Simulation summary

DFT-r2SCAN predicts that Pb substituting for Al (site 3 of 3) in RuNi4Al5 [P4/mmm] (1 in 20) has a length of lattice vector a of 2.941 angstrom, a c-axis lattice parameter of 14.30 angstrom, a mean distance between the dopant and its 14 nearest neighbours of 2.765 angstrom and a relative change in mean atomic volume of 2.240 %.

DFT-r2SCAN gives Sr4AgPtPd6Al8 [I-42m] (remark: doubtful: the k-mesh, or the interpolation on it, may be too coarse) a length of lattice vector a of 6.347 angstrom and a c-axis lattice parameter of 20.13 angstrom.

DFT-r2SCAN predicts that the Cr(Ti) defect in NiAs-type TiS (1 out of 18) (remark: doubtful: the cells may be in different spin or electronic states, so their differences needn't come from the stated change) has a length of lattice vector a of 3.320 angstrom, a c-axis lattice parameter of 6.345 angstrom, a mean distance between the dopant and its 6 nearest neighbours of 2.506 angstrom and a relative change in mean atomic volume of 2.111 %.

DFT-r2SCAN predicts that the Mg(Cd) defect (site 1 of 2) in monoclinic CdHgSSe [Pm] (1 out of 8) has a length of lattice vector a of 6.936 angstrom, a lattice constant b of 4.260 angstrom, a c-axis lattice parameter of 7.376 angstrom, a mean distance between the dopant and its 4 nearest neighbours of 2.520 angstrom and a relative change in mean atomic volume of -0.626 %.

DFT-r2SCAN gives the Si(Ga) defect in orthorhombic Hf3Co3Ga [Cmcm] (1 out of 6) a length of lattice vector a of 3.920 angstrom, a lattice constant b of 9.115 angstrom, a c-axis lattice parameter of 12.07 angstrom, a mean distance between the dopant and its 4 nearest neighbours of 2.336 angstrom and a relative change in mean atomic volume of -0.373 %.

DFT-r2SCAN predicts that Fe substituting for Cr in CrCu3Se4 [P-43m] (1 in 4) has a length of lattice vector a of 5.579 angstrom, a mean distance between the dopant and its 4 nearest neighbours of 2.386 angstrom and a relative change in mean atomic volume of -0.900 %.

DFT-HSE06 predicts that the As(Si) defect in MgSiO3 post-perovskite [Cmcm] (1 out of 12) has a length of lattice vector a of 2.702 angstrom, a lattice constant b of 9.128 angstrom, a c-axis lattice parameter of 6.691 angstrom, a mean distance between the dopant and its 6 nearest neighbours of 1.952 angstrom and a relative change in mean atomic volume of 2.030 %.

DFT-r2SCAN gives the Sr(Hf) defect (13-fold site) in tetragonal Hf5Te4 [I4/m] (1 out of 15) a length of lattice vector a of 10.85 angstrom, a c-axis lattice parameter of 3.865 angstrom, a mean distance between the dopant and its 13 nearest neighbours of 3.409 angstrom and a relative change in mean atomic volume of 4.369 %.

DFT-r2SCAN predicts that tetragonal CaNi4Si2 [P42/mnm] has a length of lattice vector a of 7.166 angstrom, a c-axis lattice parameter of 3.604 angstrom, a D_calc of 5.940 g/cm^3, a nearest-neighbor distance averaged over all atoms of 2.379 angstrom and a shortest interatomic distance d_min of 2.313 angstrom.

DFT-r2SCAN gives Co2Pt6Ni [Fmmm] a length of lattice vector a of 3.841 angstrom, a lattice constant b of 11.34 angstrom, a c-axis lattice parameter of 11.54 angstrom, a D_calc of 17.81 g/cm^3, a nearest-neighbor distance averaged over all atoms of 2.598 angstrom and a shortest interatomic distance d_min of 2.590 angstrom.

DFT-r2SCAN predicts that W substituting for V in CaV2O5 [Pmmn] (1 in 8) has a length of lattice vector a of 3.594 angstrom, a lattice constant b of 11.36 angstrom, a c-axis lattice parameter of 4.941 angstrom, a mean dopant–nearest-neighbour distance of 1.747 angstrom and a relative change in mean atomic volume of 1.339 %.

DFT-r2SCAN gives hexagonal Nb2CN [P-6m2] a length of lattice vector a of 3.005 angstrom and a c-axis lattice parameter of 17.19 angstrom.

DFT-r2SCAN predicts that tetragonal CaZn2GaAl [I-4m2] has a length of lattice vector a of 4.081 angstrom and a c-axis lattice parameter of 11.27 angstrom.

DFT-r2SCAN predicts that Cr substituting for Ge in stannite Cu2ZnGeSe4 [I-42m] (1 in 4) has a length of lattice vector a of 5.585 angstrom, a c-axis lattice parameter of 11.12 angstrom, a mean distance between the dopant and its 4 nearest neighbours of 2.385 angstrom and a relative change in mean atomic volume of -0.395 %.

DFT-r2SCAN predicts that the S(P) defect (site 3 of 3) in rhombohedral B5P3AsSb [R3m] (1 out of 12) has a length of lattice vector a of 3.357 angstrom, a c-axis lattice parameter of 40.96 angstrom, a mean distance between the dopant and its 4 nearest neighbours of 2.082 angstrom and a relative change in mean atomic volume of 0.068 %.

DFT-r2SCAN predicts that hexagonal TiNiSi [P-62m] has a length of lattice vector a of 6.056 angstrom, a c-axis lattice parameter of 3.668 angstrom, a D_calc of 5.757 g/cm^3, a nearest-neighbor distance averaged over all atoms of 2.412 angstrom and a shortest interatomic distance d_min of 2.324 angstrom.